DFT results

| Crystal | Symmetry | System | Theory | Remark | Result |
|---|---|---|---|---|---|
| amorphous WO3 with 4.1 OH per nm² (a model of tungsten's native oxide) | - | reaction O-H* + MoF6 → O-MoF5* + HF, 1.46 nm² cell, gas at 10 Pa | transition-state theory on rev-vdW-DF2//r2SCAN+rVV10 | this method missed its lab check on sticking probabilities; an upper limit; one patch of a glass that a learned potential made; with estimated vibrations | Arrhenius activation energy for reaction from the adsorbed state (250 °C) 0.85 eV; log10 of the rate constant from the adsorbed state in s⁻¹ at 250 °C 2.6; log10 γ (γ = reaction probability per collision) at 250 °C -10.1 |
| gaseous TaO2I | - | name: iododioxotantalum | r2SCAN-D4//ωB97X-D3(BJ) | not checked against measurements | vertical IP 9.81 eV; adiabatic ionisation energy 9.67 eV; AEA 2.79 eV |
| bare Ru(0001) | - | H2O adsorbed on a full inhibitor layer of butanethiol (bound by BuSH → C4H9S* + ½ H2; 5.7 per nm²), 1.57 nm² cell | optB88-vdW//r2SCAN+rVV10 | r2SCAN+rVV10 missed its lab check on layers' densities and losses | molecular ΔE_ads (negative for binding) 0.00 eV |
| amorphous mixed oxide of indium, gallium and zinc in the atomic proportions 1:2:1 | - | In atom (bonded to 5 O; 3.61 Å from the defect) at an O vacancy (charge +2; the missing O was bonded to 2 Ga and 1 Zn; nearest metals Zn at 2.2 Å, Ga at 2.3 Å, Ga at 2.6 Å, Zn at 3.3 Å and Zn at 3.5 Å) | LAK on r2SCAN geometries | such values missed their lab check, which had only other elements; a learned potential made the glass | C_Q(¹¹⁵In) 306 MHz |
| reaction Ti(CH3NCH2)(N(CH3)2)3* → Ti(N(CH3)2)3* + CH3NCH2* on Si-terminated C54-TiSi2(111) | - | - | rev-vdW-DF2 | this method missed its lab check; the surface itself rearranges | activation energy (Ea) relative to the adsorbed reactant state 1.03 eV |
| Al1 Ir1 | Pm-3m | anti-site disordering, long-range order parameter S = 0.00, with 1 fully ordered and 0 fully disordered | DFT (PBEsol) | the lattice partly rebuilt itself on relaxing; a cell changed shape, which a film might not allow | typical Al–Al NN distance 2.66 Å; typical nearest-neighbor distance from Al to Ir 2.48 Å; typical Ir–Ir NN distance 2.70 Å |
| Cl_S in free-standing puckered monolayer SnS | - | - | dielectric-dependent range-separated hybrid r2SCAN | depends on the cell's size; one charge is never the lowest in HSE06 (negative U); such values missed their lab check | transition level ε(+/0) measured from the VBM 2.23 eV; donor ionization energy (+/0) 0.85 eV; ε(+1/0) vs. vacuum -3.44 eV; acceptor ionization energy (0/−) 2.25 eV; transition level ε(0/−) measured down from the CBM 0.83 eV; ε(0/-1) vs. vacuum -3.42 eV |
| ionizing electron–W(CO)5 collision producing W(CO)4 + CO⁺ + 2e in the gas phase | - | - | r2SCAN-D4//ωB97X-D3(BJ) | not checked against measurements | Eth (thermochemical, 0 K) 15.91 eV |
| Mo((CH3)3CNH2)N adsorbed on Mo/N-terminated β-Mo2N(001) | - | - | rev-vdW-DF2 | this method missed its lab check | formation energy (reference phases: Mo(s), CH4(g), NH3(g), H2(g)) 2.07 eV |
| gaseous SiFBr2I | - | name: dibromofluoroiodosilane | CCSD(T)//ωB97X-D3(BJ) | not checked against measurements | AEA 1.25 eV; VDE (anion) 2.66 eV |
| elementary step Al(CH3)3Cl* + Rh(PF3)2* → Rh(CH3)(PF3)2* + Al(CH3)2Cl* on Al/Rh-terminated RhAl(110) | - | - | RPBE//rev-vdW-DF2 | this method puts whole depositions too far uphill; a pose with a barely broken bond is lower | ΔrE for separately adsorbed species -0.16 eV |
| tris(N,N'-diisopropylformamidinato)yttrium adsorbed on bare Cu(111) | - | associative (non-dissociative) adsorption at 0.67 nm⁻² | rev-vdW-DF2 | the same calculation in r2SCAN+rVV10 missed its lab check | E_slab+ads − E_slab − E_ads,free -1.27 eV |